First-principles data

PBE gives Cd2MgO6Zn3 (Cm) a m_e* of 0.13 m₀. r2SCAN predicts that Cd2O8Ti3 (R-3m) has a m_e* of 0.54 m₀. RPBE predicts that InGaAl6B4As12 (P1) has a m_e* of 0.12 m₀. PBE predicts that Mg6SSe2Te3 (Cm) has a m_e* of 0.21 m₀. PBEsol predicts that CdGeO4Zn (Pmma) has a m_e* of 0.16 m₀. SCAN predicts that PbSSnTe (R3m) (remark: doubtful: the gap is so narrow that the bands may be inverted) has a m_e* of 0.14 m₀. PBEsol predicts that La3BiSc2Al2O12 (P-4) has a m_e* of 0.65 m₀. GLLB-SC predicts that ordered Mg0.25Cd0.25Zn0.25Hg0.25Te (Aem2) has a m_e* of 0.10 m₀. r2SCAN+D3(BJ) gives an atomically thin sheet of P-AuBr (1L) (remark: doubtful) a m_e* of 1.80 m₀. PBE+D3(BJ) gives vacancy-ordered double perovskite Br6Cs2Te (Fm-3m) a m_e* of 0.41 m₀. LDA predicts that GeInO7ScSi (P1) has a m_e* of 0.43 m₀. r2SCAN gives a sheet of GaSe (C2/m) (1 layer) a m_e* of 0.27 m₀. PBE+D3(BJ) gives a sheet of HfSn2S6 (C2/m) (1 layer) (remark: doubtful) a m_e* of 0.59 m₀. LDA+SOC gives an atomically thin sheet of BiSbTe3 (R3m) (1L) (remark: doubtful: the gap is so narrow that the bands may be inverted) a m_e* of 0.09 m₀. PBEsol predicts that cubic BaO3Ti (Pm-3m) has a m_e* of 0.55 m₀. When BaO3Ti (P4mm) is measured, the electron mass is 6.5 m_e (n-type). PBE gives an atomically thin sheet of ordered Sn0.25Si0.75SSe (remark: doubtful: the gap is so narrow that the bands may be inverted) a m_e* of 0.19 m₀. PBEsol predicts that Cs4BrCl3 (Im-3m) has a m_e* of 0.32 m₀. LDA predicts that a sheet of 4H-CdI2 (P63mc) (2 layers) has a m_e* of 0.41 m₀. r2SCAN+D3(BJ) gives an atomically thin sheet of BiSSbTe2 (R3m) (2-layer) a m_e* of 0.10 m₀. PBEsol gives ClFRb2 (P4/mmm) a m_e* of 0.46 m₀. GLLB-SC predicts that ordered Hf0.5Zr0.5S1.5Se0.5 (Pm) (remark: doubtful) has a m_e* of 0.62 m₀. PBEsol gives N3PW2 (Cm) a m_e* of 0.60 m₀. PBE predicts that Ge2O6Ti (C2) has a m_e* of 1.54 m₀. BLYP predicts that Cd4MgSe6Zn (Pm) has a m_e* of 0.10 m₀.